First-principles data

At the DFT-r2SCAN level, Sr₄Ag₃AuBi₄ (Cm, no. 8) shows a mean separation ⟨d⟩ between gold and its 3 closest neighbors of 2.838 Å and a mean separation ⟨d⟩ between silver and its 3 closest neighbors of 2.828 Å.